Calculated properties

Formula	Space group	Theory	Result	experiment
SrBeCm₂O₅	C2	DFT-r2SCAN	maximum atomic magnetic moment μ_max 6.48 Bohr magnetons; saturation magnetic polarisation Js 0.00 T; min(E_non-FM) − EFM -18 meV per magnetic atom	-
HfV₂H₅	R3	DFT-r2SCAN	mass per unit volume 7.98 g/cm³; signed distance to the hull of all other phases (positive above) 54 meV/atom; E_coh 3.73 eV/atom; DOS at the Fermi level 0.41 per eV per atom	-
Na₄SrSI₄	I4/mmm	DFT-HSE06	calculated minimum direct band gap 4.19 eV	-
Li₃(TeO₃)(OH)	P2₁/m	r2SCAN+rVV10	net spin moment 0.00 μB per atom	-
rutile TiO2	P42/mnm	r2SCANh	calculated energy band gap 3.10 eV	band gap 3.03 eV (rutile)
VReCl₆	Fm3̄m	r2SCAN+rVV10	calculated minimum direct band gap 1.10 eV	-
sodium yttrium sulfide (NaYS₂)	R3̄m	DFT-PBE	bulk modulus B 45 GPa	-
K2PdTe2	Immm	DFT-HSE06	calculated energy band gap 0.94 eV	-